Computed values

With DFT-HSE06, we obtain for double perovskite Ba<sub>2</sub>MgTeO<sub>6</sub> a cell volume per atom of 13.4 Å³/atom. With MACE-MPA-0 (machine-learned potential), we obtain for Heusler ZrPd<sub>2</sub>Al [Fm-3m, No. 225] (biaxially strained by +1% in the (001) plane) a strain energy per atom of 0.404 meV atom⁻¹ and a half-trace of the in-plane stress tensor (compression negative) of 0.417 GPa. Calculations on ordered Ta<sub>0.5</sub>Nb<sub>0.5</sub>N [P-62m, No. 189] with DFT (LDA) yield an average DOS within approximately ±0.4 eV of the Fermi level of 0.121 states/eV per atom. With DFT-PBEsol, we obtain for zinc-blende GaSb [F-43m, No. 216] (P = 1 GPa) a cell length a of 6.074 Å, a crystallographic density D<sub>x</sub> of 5.676 g/cc, an avg. NN distance r<sub>NN</sub> of 2.630 Å, a shortest Sb–X distance (X in the first shell) of 2.630 Å, a d<sub>max</sub> from Sb to its first coordination shell of 2.630 Å and a ΔV/V of -1.870 %. Experiment gives GaSb (cubic, F-43m) at ambient pressure a = 6.09 Å (single crystal) and a density of 5.61 g/cm³. With MACE-MPA-0 (machine-learned potential), we obtain for Ba<sub>2</sub>SeH<sub>2</sub> [I4/mmm, No. 139] (remark: without LO-TO splitting) a highest-frequency Γ mode without LO–TO splitting of 887 cm⁻¹. With MN12-SX, we obtain for Ba3SiS4O [R3m] a computed energy band gap of 3.56 eV. Calculations on MnCo<sub>2</sub>Sn [P4/mmm, No. 123] with SCAN+rVV10 yield a magnetic moment per atom of 1.32 μ_B/atom. As measured, MnCo2Sn (L21) has a saturation moment per atom of 1.27 μB (spontaneous magnetisation at 4.2 or 5 K). With r²SCAN+D3(BJ), we obtain for H<sub>3</sub>BOF<sub>4</sub> [P-1, No. 2] (P = 6 GPa) a lowest optical-branch frequency at the BZ center (negative for an imaginary mode) of 108.6 cm⁻¹. Calculations on anti-CdI2-type Ti<sub>2</sub>O [P-3m1, No. 164] (-2% strain applied along the [1-100] axis) with SevenNet-l3i5 (machine-learned potential) yield a cell volume per atom of 12.2 Å³/atom. Calculations on Ag<sub>3</sub>Tl<sub>2</sub>BiO<sub>6</sub> [C2/m, No. 12] (biaxially strained by +1.6% in the (100) plane) with DFT-PBEsol yield a cell volume per atom of 16.9 Å³/atom. With optPBE-vdW, we obtain for MgHg<sub>2</sub>Zn<sub>3</sub>Se<sub>6</sub> [P3m1, No. 156] (remark: doubtful: the gap is so narrow that the bands may be crossed or inverted) a computed energy band gap of 0.05 eV. Calculations on WNi2 [Cmcm] with DFT-PBEsol (remark: without LO-TO splitting) yield a highest-frequency Γ mode without LO–TO splitting of 277 cm⁻¹. With r²SCAN+D3(BJ), we obtain for Sc2ZnO4 [R3m] a hole effective mass (harmonic mean over directions) of 1.121 m0. With DFT-HSE06, we obtain for SrNi2As2 [I4/mmm] (remark: doubtful: it relaxed to a cell whose proportions differ from the given one's by over 8%) a ΔE<sub>f</sub> of -0.72 eV/atom. With MACE-MPA-0 (machine-learned potential), we obtain for ilmenite-type CaSnO<sub>3</sub> (uniaxial [11-20] strain of -3%, laterally clamped) a strain energy per atom of 9.255 meV atom⁻¹ and a uniaxial tensile stress (negative in compression) of -7.206 GPa. Calculations on Zr<sub>2</sub>S [P-3m1, No. 164] with DFT-PBEsol yield an average DOS within approximately ±0.4 eV of the Fermi level of 0.569 states/eV per atom.